HSE06 hybrid DFT run on Ni2GaP, film with its surfaces parallel to the (010) planes, slab thickness of about 8 Å, indexed in the ordered cell, P atoms nearest the surface replaced with As finished: calculated VBM–CBM gap = 0.00 eV
vdW-DF-cx run on LiMgH3 (R-3) (remark: doubtful: it includes the strain energy of another functional's geometry) finished: E_form = -0.35 eV/atom
BLYP run on trigonal Ni2CuIn2 (P3m1), (11-20) slab, film thickness 8.4 Å finished: work function = 4.08 eV
PBEsol+DMFT run on HfTa2Nb3N6 (P-6m2), Zr substituting for Ta, 1 in 8 finished: maximum dynamically screened moment of a d shell in the paramagnetic state = 0.059 μB, maximum equal-time d-shell moment = 1.570 μB
PET-OMat-S (machine-learned potential) run on stannite Cu2CdGeTe4, rhodium-for-cadmium substitution, 1 in every 4 substituted finished: substitutional energy = 0.92 eV
optB86b-vdW run on orthorhombic Fe2HfSi2 (Pbcm) finished: N(E) within ~0.4 eV of E_F = 0.649 states/eV per atom, spin polarisation near the Fermi level = -9.64 %, largest atomic spin magnetic moment = 0.962 μB
r2SCAN meta-GGA run on GeAs2Te4 (R-3m) finished: calculated width of the largest electronic gap close to E_F = 0.342 eV, calculated gap between the highest occupied and lowest unoccupied levels = 0.342 eV
r2SCAN meta-GGA run on tetragonal TiIrRhGa (I-4m2) finished: N(E) within ~0.4 eV of E_F = 0.273 states/eV per atom
r2SCAN+SOC run on tetragonal Cu2GaAlTe4 (I-42m), lead-for-copper substitution, 1 in every 8 substituted (remark: doubtful) finished: substitutional energy = 1.50 eV
rMS-RPBEl run on tetragonal WVO4 (P-42_1m), (100) slab, film thickness 9.4 Å (remark: doubtful: it includes the strain energy of another functional's geometry) finished: E_surf = 0.83 J m⁻²
r2SCAN meta-GGA run on Zr4Al (I4/m), (110) surface, 9.9 Å film finished: E_surf = 2.05 J m⁻²
BEEF-vdW run on TaNb6Ru7 (C2/m), (110) surface, 8.5 Å film finished: work function = 4.39 eV
rVV10 run on rhombohedral TiSe2 (R-3m), 2D sheet, 1-layer slab finished: N(E) within ~0.2 eV of E_F = 0.336 states/eV per atom
r2SCAN meta-GGA run on Ir2Co2NiAl5, (110) film, about 8 Å thick ({101} on the underlying tetragonal axes), with Ag for the outermost Al (remark: doubtful) finished: work function = 4.36 eV
DFT-LDA run on LiYI4 (P2/m), sheet, 2 layers finished: cleaving energy = 0.12 J m⁻²
r2SCAN+SOC run on triclinic Hf3Zr2C3N2 (P1), neutral hafnium vacancy (site 3 of 3), supercell of 30 atoms finished: N(E) within ~0.4 eV of E_F = 0.151 states/eV per atom
r2SCAN meta-GGA run on YScSb2 (Pmmn) finished: calculated VBM–CBM gap = 0.00 eV
optB86b-vdW run on Al (I4/mmm), (110) surface, 22.0 Å film (remark: doubtful) finished: N(E) within ~0.2 eV of E_F = 0.479 states/eV per atom
DFT (PBEsol) run on monoclinic NiC4N2H8O4 (C2/m), 2D sheet, 2-layer-thick film finished: EA = 3.77 eV
DFT (PBEsol) run on orthorhombic ScAuSnS2Se (Cmcm), (010) slab, film thickness 14.0 Å finished: calculated VBM–CBM gap = 0.81 eV
HISS run on trigonal In3AlAs4 (P3m1), neutral indium-on-aluminum antisite defect, supercell of 32 atoms finished: calculated width of the largest electronic gap close to E_F = 1.155 eV, calculated gap between the highest occupied and lowest unoccupied levels = 1.155 eV
DFT (PBEsol) run on tetragonal SnC6Si (I-4) finished: photon energy at which the absorption coefficient reaches 10 μm⁻¹ = 3.450 eV, reflectance at 589 nm = 28.00 %, refractive index n (λ = 589 nm) = 3.247, k (589 nm) = 0.050, refractive index n (λ = 193 nm) = 3.203, k (193 nm) = 2.090
DFT (PBEsol) run on monoclinic Cd2HgTe3 (Cm), bismuth-for-mercury substitution (site 1 of 2), 1 in every 6 substituted finished: calculated width of the largest electronic gap close to E_F = 0.437 eV, calculated gap between the highest occupied and lowest unoccupied levels = 0.000 eV
rev-vdW-DF2 run on orthorhombic Sb7As (Fmm2) finished: highest zone-center phonon frequency of the computed cell = 173.9 cm⁻¹